Relaxed structures from a DFT study of Ga on Si's site next to Mg on Si's site in SiC (P63mc)

They can include metastable forms and reference structures, such as a clean host or a free molecule. Learned potentials proposed many of the starting structures, and made any amorphous part.

A periodic cell (C200GaMgSi198, net moment 3 μB), relaxed in HSE06:
400
Lattice="15.3638 0 0 -7.6819 13.3055 0 0 0 20.1123" pbc="T T T"
Si 3.073 0 0
Si 6.145 0 0
Si 1.537 2.66 -0.002
Si 4.609 2.661 0.002
Si 7.682 2.66 -0.002
Si -3.073 5.323 -0.002
Si 3.073 5.322 0.002
Si 6.145 5.322 0.002
Si -4.609 7.984 -0.001
Si -1.537 7.984 -0.001
Si 1.537 7.983 0.001
Si 4.609 7.983 0.001
Si 7.682 7.983 0.001
Si -6.145 10.645 -0.001
Si -3.073 10.645 0
Si -0.001 10.645 -0.001
C 0.001 0.001 1.881
C 3.073 0.001 1.885
C 6.145 0.001 1.885
C 9.217 0.001 1.881
C 12.291 0.002 1.88
C -1.537 2.662 1.882
C 1.536 2.659 1.88
C 4.609 2.662 1.886
C 7.682 2.659 1.88
C 10.755 2.662 1.882
C -3.073 5.323 1.882
C -0.003 5.323 1.879
C 3.072 5.323 1.886
C 6.146 5.323 1.886
C 9.221 5.323 1.879
C -4.609 7.985 1.884
C -1.537 7.985 1.884
C 1.537 7.984 1.885
C 4.609 7.985 1.884
C 7.681 7.984 1.885
C -6.145 10.646 1.884
C -3.073 10.645 1.885
C -0.001 10.646 1.884
C 3.071 10.647 1.88
C 6.147 10.647 1.88
Si 0 1.775 2.51
Si 3.073 1.776 2.514
Si 6.145 1.776 2.514
Si 9.218 1.775 2.51
Si 12.291 1.776 2.51
Si -1.537 4.436 2.511
Si 1.532 4.434 2.507
Si 4.609 4.436 2.519
Si 7.686 4.434 2.507
Si 10.755 4.436 2.511
Si -3.073 7.097 2.512
Si -0.001 7.096 2.51
Si 3.074 7.097 2.518
Si 6.144 7.097 2.518
Si 9.219 7.096 2.51
Si -4.609 9.758 2.513
Si -1.537 9.758 2.513
Si 1.536 9.759 2.511
Si 4.609 9.762 2.506
Si 7.682 9.759 2.511
Si -6.145 12.42 2.513
Si -3.073 12.42 2.514
Si 0 12.42 2.513
Si 3.072 12.422 2.507
Si 6.146 12.422 2.507
C -0.002 1.775 4.4
C 3.072 1.776 4.406
C 6.146 1.776 4.406
C 9.22 1.775 4.4
C 12.291 1.777 4.401
C -1.54 4.435 4.401
C 1.524 4.43 4.387
C 4.609 4.438 4.408
C 7.694 4.43 4.387
C 10.758 4.435 4.401
C -3.073 7.097 4.403
C -0.004 7.095 4.4
C 3.075 7.098 4.41
C 6.143 7.098 4.41
C 9.222 7.095 4.4
C -4.609 9.758 4.405
C -1.537 9.758 4.405
C 1.536 9.76 4.402
C 4.609 9.772 4.389
C 7.682 9.76 4.402
C -6.146 12.42 4.405
C -3.073 12.42 4.406
C 0 12.42 4.405
C 3.072 12.428 4.396
C 6.146 12.428 4.396
Si 0 0.005 5.022
Si 3.073 0.003 5.026
Si 6.145 0.003 5.026
Si 9.218 0.005 5.022
Si 12.291 0.006 5.02
Si -1.537 2.663 5.023
Si 1.532 2.662 5.023
Si 4.609 2.667 5.03
Si 7.686 2.662 5.023
Si 10.755 2.663 5.023
Si -3.073 5.322 5.024
Si -0.004 5.32 5.024
Si 3.057 5.314 5.027
Si 6.161 5.314 5.027
Si 9.222 5.32 5.023
Si -4.609 7.983 5.023
Si -1.537 7.983 5.023
Si 1.534 7.98 5.017
Si 4.609 8.003 5.032
Si 7.684 7.98 5.017
Si -6.146 10.646 5.024
Si -3.073 10.646 5.025
Si 0 10.646 5.024
Si 3.073 10.656 5.01
Si 6.145 10.656 5.01
C 0 0.006 6.908
C 3.073 0.001 6.913
C 6.145 0.001 6.913
C 9.218 0.006 6.908
C 12.291 0.008 6.908
C 1.524 2.646 6.91
C 7.694 2.646 6.91
C 4.609 2.664 6.917
C 10.757 2.662 6.91
C 13.825 2.662 6.91
C -3.073 5.323 6.911
C -0.022 5.322 6.911
C 2.974 5.268 6.875
C 6.244 5.268 6.875
C 9.24 5.322 6.911
C -4.606 7.983 6.91
C -1.54 7.983 6.91
C 1.525 7.979 6.9
C 7.693 7.979 6.9
C 4.609 8.097 6.907
C -6.144 10.647 6.913
C -3.073 10.645 6.912
C -0.002 10.647 6.913
C 3.062 10.68 6.894
C 6.156 10.68 6.894
Si 1.533 0.886 7.537
Si 4.609 0.892 7.54
Si 7.685 0.886 7.537
Si 10.754 0.891 7.537
Si 13.828 0.891 7.537
Si -0.003 3.547 7.537
Si 3.055 3.546 7.531
Si 6.163 3.546 7.531
Si 9.221 3.547 7.537
Si 12.291 3.549 7.538
Si -1.543 6.208 7.538
Si 1.525 6.194 7.528
Ga 4.609 6.198 7.51
Si 7.693 6.194 7.528
Si 10.761 6.208 7.538
Si -3.073 8.872 7.537
Si -0.004 8.87 7.535
Si 3.047 8.906 7.495
Si 6.171 8.907 7.495
Si 9.222 8.87 7.534
Si -4.608 11.533 7.539
Si -1.538 11.533 7.539
Si 1.53 11.545 7.534
Si 4.609 11.542 7.528
Si 7.688 11.545 7.534
C 1.537 0.884 9.432
C 4.609 0.883 9.434
C 7.682 0.884 9.432
C 10.755 0.891 9.432
C 13.827 0.891 9.432
C -0.004 3.546 9.433
C 3.056 3.517 9.432
C 6.162 3.517 9.432
C 9.222 3.546 9.433
C 12.291 3.548 9.433
C -1.541 6.207 9.434
C 1.53 6.203 9.434
C 7.688 6.203 9.434
C 10.759 6.207 9.434
C -3.073 8.872 9.431
C -0.027 8.873 9.43
C 9.245 8.873 9.43
C 2.861 8.997 9.354
C 6.357 8.997 9.354
C -4.607 11.532 9.433
C -1.539 11.532 9.433
C 4.609 11.538 9.429
C 1.519 11.557 9.43
C 7.699 11.557 9.43
C 4.609 5.953 9.479
Mg 4.609 7.975 9.949
Si 0.001 0.015 10.058
Si 3.073 0 10.054
Si 6.145 0 10.054
Si 9.217 0.015 10.058
Si 12.291 0.01 10.054
Si -1.539 2.663 10.055
Si 1.524 2.651 10.058
Si 4.609 2.657 10.051
Si 7.694 2.651 10.058
Si 10.757 2.663 10.055
Si -0.007 5.317 10.056
Si 3.036 5.278 10.089
Si 6.183 5.278 10.089
Si 9.225 5.317 10.056
Si 12.291 5.319 10.056
Si -4.597 7.976 10.058
Si -1.549 7.976 10.058
Si 1.497 7.967 10.063
Si 7.721 7.967 10.063
Si -6.14 10.648 10.054
Si -3.073 10.645 10.055
Si -0.006 10.648 10.054
Si 3.06 10.688 10.064
Si 6.158 10.688 10.064
C -0.001 0.001 11.944
C 3.072 -0.001 11.941
C 6.146 -0.001 11.941
C 9.219 0.001 11.944
C 12.291 0.001 11.942
C 1.531 2.656 11.946
C 4.609 2.66 11.941
C 7.687 2.656 11.946
C 10.756 2.66 11.943
C 13.826 2.66 11.943
C -3.073 5.32 11.943
C -0.004 5.318 11.945
C 9.222 5.318 11.945
C -4.606 7.981 11.944
C -1.539 7.981 11.944
C 1.529 7.98 11.946
C 7.689 7.98 11.946
C -6.146 10.643 11.941
C -3.073 10.643 11.941
C 0 10.643 11.941
C 3.071 10.649 11.945
C 6.147 10.649 11.945
C 3.055 5.306 11.97
C 6.164 5.306 11.97
C 4.609 7.978 12.124
Si -0.003 1.773 12.575
Si 3.072 1.773 12.571
Si 6.146 1.773 12.571
Si 9.221 1.773 12.575
Si 12.291 1.775 12.572
Si -1.539 4.433 12.573
Si 1.523 4.424 12.587
Si 4.609 4.429 12.579
Si 7.695 4.424 12.587
Si 10.757 4.433 12.573
Si -3.073 7.093 12.575
Si -0.008 7.091 12.576
Si 3.049 7.077 12.586
Si 6.169 7.077 12.586
Si 9.226 7.091 12.576
Si -4.608 9.756 12.571
Si -1.538 9.756 12.571
Si 1.534 9.757 12.572
Si 4.609 9.777 12.585
Si 7.684 9.757 12.572
Si -6.145 12.419 12.571
Si -3.073 12.418 12.57
Si 0 12.419 12.571
Si 3.072 12.424 12.576
Si 6.146 12.424 12.576
C -0.002 1.772 14.466
C 3.072 1.773 14.464
C 6.146 1.773 14.464
C 9.22 1.772 14.466
C 12.291 1.773 14.464
C -1.538 4.433 14.465
C 1.53 4.429 14.474
C 4.609 4.433 14.47
C 7.688 4.429 14.474
C 10.756 4.433 14.465
C -3.073 7.095 14.465
C -0.003 7.094 14.466
C 3.064 7.09 14.482
C 6.154 7.09 14.482
C 9.221 7.094 14.466
C -4.609 9.756 14.462
C -1.537 9.756 14.462
C 1.536 9.756 14.464
C 4.609 9.766 14.48
C 7.682 9.756 14.464
C -6.146 12.417 14.462
C -3.073 12.417 14.462
C 0 12.417 14.462
C 3.072 12.419 14.465
C 6.146 12.419 14.465
Si 0.001 0 15.086
Si 3.073 -0.001 15.084
Si 6.145 -0.001 15.084
Si 9.217 0 15.086
Si 12.291 0.001 15.087
Si 1.535 2.657 15.09
Si 4.609 2.658 15.087
Si 7.683 2.657 15.09
Si 10.755 2.66 15.086
Si 13.827 2.66 15.086
Si -3.073 5.321 15.086
Si -0.004 5.32 15.09
Si 3.069 5.314 15.093
Si 6.149 5.314 15.093
Si 9.222 5.32 15.09
Si -4.608 7.983 15.086
Si -1.538 7.983 15.086
Si 1.53 7.983 15.091
Si 4.609 7.982 15.084
Si 7.688 7.983 15.091
Si -6.144 10.644 15.085
Si -3.073 10.644 15.084
Si -0.001 10.644 15.085
Si 3.069 10.648 15.09
Si 6.149 10.648 15.09
C 0 -0.001 16.97
C 3.073 -0.001 16.969
C 6.145 -0.001 16.969
C 9.218 -0.001 16.97
C 12.291 0 16.97
C -1.537 2.661 16.97
C 1.536 2.659 16.973
C 4.609 2.659 16.972
C 7.682 2.659 16.973
C 10.755 2.661 16.97
C -3.073 5.322 16.971
C -0.001 5.322 16.973
C 3.072 5.32 16.975
C 6.146 5.32 16.975
C 9.219 5.322 16.973
C -4.609 7.984 16.971
C -1.537 7.984 16.971
C 1.535 7.983 16.974
C 4.609 7.982 16.971
C 7.684 7.983 16.974
C -6.145 10.644 16.97
C -3.073 10.644 16.969
C -0.001 10.644 16.97
C 3.071 10.644 16.973
C 6.147 10.644 16.973
Si 1.537 0.885 17.6
Si 4.609 0.886 17.6
Si 7.681 0.885 17.6
Si 10.754 0.887 17.599
Si 13.828 0.887 17.599
Si 0 3.547 17.6
Si 3.073 3.546 17.603
Si 6.145 3.546 17.603
Si 9.218 3.547 17.6
Si 12.291 3.548 17.599
Si -1.538 6.21 17.6
Si 1.536 6.208 17.602
Si 4.609 6.208 17.602
Si 7.682 6.208 17.602
Si 10.756 6.21 17.6
Si -3.073 8.871 17.6
Si -0.002 8.871 17.601
Si 3.073 8.869 17.601
Si 6.145 8.869 17.601
Si 9.22 8.871 17.601
Si -4.609 11.531 17.599
Si -1.537 11.531 17.599
Si 1.534 11.531 17.6
Si 4.609 11.531 17.6
Si 7.684 11.531 17.6
C 1.537 0.886 19.489
C 4.609 0.887 19.491
C 7.681 0.886 19.489
C 10.754 0.887 19.489
C 13.828 0.887 19.489
C 0 3.548 19.489
C 3.073 3.548 19.492
C 6.145 3.548 19.492
C 9.218 3.548 19.489
C 12.291 3.549 19.489
C -1.537 6.21 19.489
C 1.536 6.209 19.491
C 4.609 6.209 19.491
C 7.682 6.209 19.491
C 10.755 6.21 19.489
C -3.073 8.871 19.49
C 0 8.871 19.491
C 3.073 8.87 19.49
C 6.145 8.87 19.49
C 9.218 8.871 19.491
C -4.609 11.532 19.49
C -1.537 11.532 19.49
C 1.535 11.532 19.489
C 4.609 11.532 19.489
C 7.683 11.532 19.489
Si 0.001 0 20.11
Si 9.217 0 20.11
Si 12.291 0.001 20.109
Si -1.536 2.661 20.11
Si 10.755 2.661 20.11
Si -0.001 5.323 20.11
Si 9.219 5.323 20.109
Si 3.072 10.645 20.109
Si 6.146 10.645 20.109

A periodic cell (C200GaMgSi198, charge -1, net moment 2 μB), relaxed in HSE06:
400
Lattice="15.3638 0 0 -7.6819 13.3055 0 0 0 20.1123" pbc="T T T"
Si 3.073 0 0
Si 6.145 0 0
Si 4.609 2.661 0.003
Si 7.681 2.66 -0.001
Si -3.073 5.323 -0.002
Si 3.073 5.323 0.002
Si 6.145 5.322 0.002
Si -4.608 7.985 0
Si -1.537 7.985 -0.001
Si 1.537 7.984 0
Si 4.609 7.983 0
Si 7.681 7.984 0
Si -6.145 10.646 0
Si -3.073 10.645 0
Si -0.001 10.645 0
C 0.001 0.002 1.881
C 3.072 0.002 1.885
C 6.145 0.001 1.885
C 9.216 0.002 1.881
C 12.29 0.004 1.878
C -1.537 2.663 1.881
C 1.536 2.66 1.88
C 4.608 2.662 1.886
C 7.682 2.66 1.88
C 10.754 2.663 1.881
C -3.073 5.324 1.882
C -0.004 5.324 1.878
C 3.071 5.323 1.885
C 6.146 5.323 1.885
C 9.221 5.324 1.879
C -4.609 7.985 1.884
C -1.538 7.985 1.883
C 1.536 7.984 1.884
C 4.608 7.986 1.883
C 7.681 7.984 1.884
C -6.145 10.647 1.884
C -3.073 10.646 1.885
C -0.002 10.647 1.884
C 3.07 10.649 1.878
C 6.147 10.649 1.878
Si -0.001 1.776 2.511
Si 3.072 1.777 2.516
Si 6.145 1.776 2.516
Si 9.218 1.776 2.512
Si 12.29 1.777 2.511
Si -1.537 4.437 2.512
Si 1.531 4.435 2.508
Si 4.608 4.437 2.52
Si 7.686 4.434 2.508
Si 10.755 4.437 2.512
Si -3.073 7.097 2.513
Si -0.001 7.096 2.511
Si 3.074 7.098 2.519
Si 6.143 7.098 2.518
Si 9.218 7.096 2.511
Si -4.61 9.759 2.514
Si -1.537 9.759 2.515
Si 1.536 9.759 2.512
Si 4.608 9.764 2.506
Si 7.681 9.759 2.511
Si -6.146 12.421 2.514
Si -3.073 12.42 2.515
Si -0.001 12.42 2.514
Si 3.072 12.423 2.507
Si 6.145 12.423 2.507
C -0.003 1.776 4.4
C 3.071 1.777 4.406
C 6.145 1.777 4.406
C 9.219 1.776 4.4
C 12.29 1.779 4.4
C -1.541 4.437 4.401
C 1.523 4.431 4.386
C 4.608 4.439 4.407
C 7.693 4.431 4.387
C 10.757 4.437 4.401
C -3.074 7.098 4.403
C -0.005 7.096 4.398
C 3.073 7.099 4.407
C 6.142 7.099 4.406
C 9.221 7.096 4.399
C -4.61 9.759 4.405
C -1.537 9.759 4.405
C 1.535 9.761 4.4
C 4.608 9.774 4.384
C 7.681 9.761 4.4
C -6.147 12.421 4.405
C -3.074 12.421 4.406
C -0.001 12.421 4.405
C 3.071 12.43 4.393
C 6.145 12.43 4.394
Si -0.002 0.006 5.023
Si 3.072 0.004 5.028
Si 6.145 0.004 5.029
Si 9.218 0.005 5.024
Si 12.289 0.006 5.021
Si -1.538 2.664 5.024
Si 1.532 2.664 5.025
Si 4.608 2.669 5.032
Si 7.685 2.664 5.026
Si 10.754 2.664 5.024
Si -3.074 5.323 5.026
Si -0.004 5.322 5.025
Si 3.056 5.317 5.029
Si 6.159 5.317 5.028
Si 9.22 5.321 5.025
Si -4.61 7.984 5.025
Si -1.537 7.984 5.026
Si 1.534 7.981 5.022
Si 4.607 8.005 5.033
Si 7.682 7.98 5.017
Si -6.148 10.646 5.026
Si -3.073 10.646 5.028
Si 0.001 10.646 5.028
Si 3.072 10.658 5.014
Si 6.142 10.658 5.01
C -0.001 0.007 6.908
C 3.072 0.002 6.914
C 6.144 0.002 6.914
C 9.216 0.008 6.908
C 12.29 0.011 6.907
C 1.523 2.648 6.91
C 7.692 2.648 6.911
C 4.608 2.666 6.918
C 10.756 2.664 6.91
C 13.824 2.664 6.91
C -3.074 5.324 6.912
C -0.023 5.323 6.911
C 2.973 5.271 6.872
C 6.242 5.271 6.873
C 9.238 5.324 6.912
C -4.608 7.985 6.911
C -1.541 7.985 6.911
C 1.525 7.98 6.894
C 7.691 7.979 6.897
C 4.603 8.103 6.894
C -6.146 10.647 6.913
C -3.074 10.646 6.913
C -0.002 10.647 6.913
C 3.061 10.683 6.887
C 6.154 10.683 6.888
Si 1.532 0.888 7.539
Si 4.608 0.894 7.542
Si 7.684 0.888 7.54
Si 10.752 0.891 7.538
Si 13.826 0.892 7.538
Si 9.22 3.549 7.538
Si -0.004 3.55 7.538
Si 3.055 3.552 7.533
Si 6.161 3.551 7.534
Si 12.29 3.551 7.539
Si -1.543 6.21 7.54
Si 1.527 6.201 7.53
Ga 4.606 6.213 7.512
Si 7.689 6.197 7.531
Si 10.759 6.209 7.54
Si -3.074 8.872 7.54
Si 0 8.869 7.541
Si 3.044 8.913 7.522
Si 6.16 8.908 7.49
Si 9.216 8.869 7.536
Si -4.61 11.534 7.541
Si -1.537 11.533 7.542
Si 1.533 11.544 7.54
Si 4.604 11.54 7.528
Si 7.683 11.545 7.534
C 2.905 8.976 9.344
C 6.36 8.998 9.34
C 1.534 0.885 9.433
C 4.607 0.884 9.435
C 7.679 0.888 9.434
C 10.753 0.892 9.432
C 13.825 0.892 9.432
C -0.005 3.548 9.434
C 3.055 3.52 9.433
C 6.161 3.52 9.434
C 9.221 3.546 9.434
C 12.29 3.549 9.433
C -1.542 6.209 9.435
C 1.531 6.208 9.432
C 7.686 6.201 9.436
C 10.757 6.208 9.435
C -3.079 8.872 9.433
C -0.032 8.87 9.433
C 9.236 8.872 9.432
C -4.61 11.532 9.434
C -1.541 11.533 9.434
C 4.604 11.539 9.425
C 1.519 11.565 9.432
C 7.695 11.556 9.43
C 4.613 5.943 9.468
Si 1.527 7.993 10.042
Mg 4.589 7.984 10.013
Si 3.051 10.652 10.042
Si -0.001 0.014 10.058
Si 3.071 0.001 10.054
Si 6.144 0 10.054
Si 9.213 0.011 10.056
Si 12.287 0.003 10.052
Si -1.539 2.664 10.054
Si 1.525 2.654 10.058
Si 4.608 2.659 10.053
Si 7.691 2.652 10.059
Si 10.756 2.662 10.055
Si -3.072 5.321 10.056
Si -0.002 5.325 10.054
Si 3.037 5.286 10.091
Si 6.179 5.282 10.099
Si 9.223 5.318 10.058
Si -4.602 7.977 10.059
Si -1.547 7.981 10.057
Si 7.71 7.963 10.071
Si -6.146 10.647 10.055
Si -3.074 10.645 10.054
Si -0.001 10.646 10.05
Si 6.148 10.684 10.063
C 3.071 -0.001 11.942
C 9.22 0 11.944
C 15.361 0 11.944
C 1.531 2.657 11.947
C 4.609 2.659 11.943
C 7.688 2.656 11.948
C 10.756 2.659 11.943
C 13.826 2.66 11.943
C -3.072 5.32 11.944
C -0.002 5.32 11.945
C 9.223 5.318 11.947
C -4.607 7.98 11.945
C -1.538 7.981 11.944
C 1.541 7.98 11.94
C -3.073 10.643 11.941
C 0.001 10.643 11.94
C 3.076 10.64 11.938
C 6.144 10.643 11.945
C 9.217 10.643 11.942
C -1.536 13.304 11.942
C 4.609 13.304 11.941
C 3.058 5.311 11.972
C 6.164 5.308 11.977
C 7.685 7.977 11.952
C 4.624 7.966 12.101
Si -0.002 1.772 12.574
Si 3.072 1.774 12.57
Si 6.147 1.773 12.57
Si 9.221 1.77 12.574
Si 12.291 1.771 12.57
Si -1.536 4.435 12.571
Si 1.53 4.431 12.585
Si 4.61 4.434 12.579
Si 7.691 4.427 12.589
Si 10.757 4.433 12.573
Si -3.07 7.094 12.573
Si 0.006 7.097 12.568
Si 3.085 7.097 12.588
Si 6.14 7.092 12.602
Si 9.22 7.092 12.577
Si 4.609 9.734 12.582
Si -4.609 9.756 12.569
Si -1.534 9.756 12.568
Si 1.542 9.752 12.565
Si 7.679 9.753 12.571
Si -6.147 12.417 12.569
Si -3.073 12.418 12.569
Si 0.002 12.416 12.568
Si 3.074 12.409 12.567
Si 6.143 12.415 12.573
C -0.001 1.772 14.465
C 3.072 1.773 14.464
C 6.146 1.773 14.464
C 9.221 1.771 14.466
C 12.291 1.772 14.463
C -1.537 4.433 14.464
C 1.53 4.429 14.474
C 4.61 4.433 14.473
C 7.69 4.427 14.477
C 10.757 4.433 14.465
C -3.072 7.095 14.465
C -0.001 7.094 14.464
C 3.059 7.086 14.488
C 6.166 7.083 14.496
C 9.223 7.093 14.469
C -4.609 9.756 14.462
C -1.536 9.756 14.461
C 1.538 9.755 14.463
C 4.61 9.77 14.482
C 7.681 9.754 14.466
C -6.146 12.417 14.462
C -3.073 12.417 14.462
C 0 12.417 14.462
C 3.073 12.417 14.462
C 6.146 12.418 14.465
Si 3.073 -0.001 15.082
Si -1.537 2.66 15.084
Si 1.535 2.658 15.087
Si 4.61 2.66 15.086
Si 7.685 2.656 15.089
Si 10.756 2.659 15.084
Si -3.072 5.321 15.084
Si -0.001 5.322 15.086
Si 3.069 5.319 15.093
Si 6.152 5.316 15.097
Si 9.222 5.319 15.09
Si -4.607 7.982 15.085
Si -1.535 7.982 15.083
Si 1.535 7.98 15.09
Si 4.611 7.979 15.075
Si 7.686 7.978 15.095
Si -3.072 10.643 15.082
Si 0.003 10.642 15.081
Si 3.074 10.644 15.088
Si 6.144 10.644 15.089
Si 9.217 10.642 15.083
Si -1.536 13.304 15.082
Si 1.538 13.302 15.082
Si 4.608 13.303 15.082
Si 7.681 13.304 15.083
C 0.001 -0.001 16.97
C 12.291 -0.001 16.969
C -1.537 2.66 16.97
C 1.537 2.658 16.973
C 4.609 2.658 16.973
C 7.682 2.658 16.974
C 10.755 2.66 16.97
C -3.072 5.322 16.97
C -0.001 5.322 16.972
C 3.073 5.318 16.978
C 6.147 5.316 16.981
C 9.22 5.322 16.975
C -4.608 7.984 16.971
C -1.536 7.984 16.97
C 1.533 7.984 16.976
C 4.61 7.982 16.971
C 7.687 7.984 16.98
C -6.144 10.644 16.97
C -3.073 10.644 16.969
C -0.001 10.644 16.969
C 3.07 10.645 16.974
C 6.149 10.645 16.975
C -4.609 13.304 16.969
C -1.537 13.304 16.969
C 1.536 13.304 16.969
Si 1.537 0.885 17.598
Si 4.609 0.886 17.599
Si 7.682 0.884 17.599
Si 10.754 0.886 17.597
Si 13.828 0.886 17.597
Si 0 3.548 17.598
Si 3.073 3.546 17.603
Si 6.145 3.545 17.604
Si 9.218 3.547 17.599
Si 12.291 3.548 17.598
Si -1.536 6.21 17.598
Si 1.537 6.209 17.601
Si 4.609 6.209 17.601
Si 7.682 6.208 17.603
Si 10.756 6.21 17.599
Si -3.072 8.87 17.598
Si 0 8.871 17.601
Si 3.074 8.869 17.598
Si 6.145 8.869 17.6
Si 9.22 8.871 17.603
Si -4.609 11.531 17.598
Si -1.536 11.531 17.598
Si 1.535 11.53 17.599
Si 4.609 11.53 17.598
Si 7.683 11.531 17.599
C 1.537 0.886 19.489
C 4.609 0.887 19.491
C 7.681 0.886 19.489
C 10.754 0.887 19.488
C 13.828 0.888 19.488
C 0 3.548 19.489
C 3.073 3.547 19.493
C 6.145 3.547 19.494
C 9.218 3.548 19.49
C 12.291 3.549 19.489
C -1.537 6.211 19.489
C 1.536 6.209 19.491
C 4.609 6.209 19.492
C 7.682 6.209 19.493
C 10.756 6.211 19.489
C -3.073 8.872 19.49
C -0.001 8.872 19.492
C 3.072 8.871 19.49
C 6.146 8.871 19.491
C 9.22 8.872 19.493
C -4.609 11.532 19.49
C -1.537 11.532 19.489
C 1.534 11.532 19.489
C 4.609 11.532 19.488
C 7.684 11.532 19.489
Si 0.001 0.001 20.109
Si 9.217 0 20.11
Si 12.291 0.001 20.108
Si -1.536 2.662 20.109
Si 1.537 2.66 20.11
Si 10.754 2.661 20.11
Si -0.001 5.323 20.109
Si 9.219 5.323 20.11
Si 3.071 10.645 20.108
Si 6.146 10.645 20.108
